Formula; System; Functional; Remark; Barrier for the wall to step through the defect (easier direction) [eV]; Barrier for the wall to step through the defect (harder direction) [eV]; Highest overall climb for the wall to pass the defect (easier direction) [eV]; Highest overall climb for the wall to pass the defect (harder direction) [eV]
missing O atom at the (110) 180° domain wall of ferroelectric orthorhombic Hf0.5Zr0.5O2 (space group Pca2₁); with the tetragonal pattern reversed and the polar layers in register, cations ordered in planes that alternate along c, charge +2, defect at (0.25, 0.75, 0.25) of the non-polar parent's cell, 3-fold O site, one defect per 74 Å² of wall, wall moving with oxygen crossing the cation plane; r2SCAN+rVV10; "not checked against measurements; depends on the cell's width; a lower path may be missing; uncorrected for its images' field, which can attract the wall"; 0.251; 1.127; 1.064; 1.127